{"formula": "TbAu₃Al₇", "sg": "#167", "xc": "r²SCAN", "nearest-neighbour Au–Al distance [Å]": 2.57, "nearest-neighbour Tb–Au distance [Å]": 3.23}
{"formula": "Ag₂HgSiTe₂Se₂", "sg": "#5", "xc": "r2SCAN+rVV10", "stiffness coefficient c44 [GPa]": 12.2, "stiffness coefficient c55 [GPa]": 11.3, "stiffness coefficient c66 [GPa]": 17.5, "stiffness coefficient c15 [GPa]": -5.7, "stiffness coefficient c25 [GPa]": 0.6, "stiffness coefficient c35 [GPa]": 5.9}